Compound	System	Functional	Remark	Lower limit of log10 of the uptake rate on TiN(100) over that on Si3N4 (150 °C)	Lower limit of log10 of the uptake rate on TiN(100) over that on Si3N4 (250 °C)	Lower limit of log10 of the uptake rate on TiN(100) over that on Si3N4 (350 °C)	Upper limit of log10 of the uptake rate on TiN(100) over that on Si3N4 (150 °C)	Upper limit of log10 of the uptake rate on TiN(100) over that on Si3N4 (250 °C)	Upper limit of log10 of the uptake rate on TiN(100) over that on Si3N4 (350 °C)
bare TiN(100) substrate compared with an amorphous Si3N4 substrate exposing 4.3 NH2 and 4.3 NH sites per nm²	initial uptake of tricarbonyl(1,3-cyclohexadiene)ruthenium with no inhibitor, precursor at 10 Pa	transition-state theory on rev-vdW-DF2//r²SCAN+rVV10 (no better than guessing on published processes)	this method missed its lab check on sticking probabilities; first steps on ideal surfaces, not a film's selectivity; one patch of a glass that a learned potential made; the limits are for a further step that takes 1 s or no time; the slab has a lower form; this approach missed its lab check on selectivity; uptake on TiN(100) may be too high	9.7	7.6	6.2	14.7	11.5	9.3